Q: What does LDA (VWN) give for Ag3Mo [Fm-3m] (remark: not the ground state)?
A: The DOS within ~0.2 eV of EF is 1.218 states/eV per atom, the average Fermi velocity is 1.703 10⁵ m/s, the degree of spin polarisation around EF is 38.19 % and the maximum site-projected spin moment is 0.359 μ_B.

Task: estimate the DFT-r2SCAN result for TaZrCN [Pmm2] (at 4 GPa).
Answer: DOS within ~0.2 eV of EF 0.723 states/eV per atom and average Fermi velocity 3.156 10⁵ m/s

Task: estimate the DFT-r2SCAN result for ordered Ta1.5Nb0.5O5 [Pm] (+1.2% (001) biaxial strain).
Answer: hole effective mass (harmonic mean over directions) 5.241 m_e

Task: estimate the PBE+SOC result for a nanosheet of platinum disulphide (PtS2) (isotropic in-plane strain of +4%).
Answer: electron band mass 0.42 m_e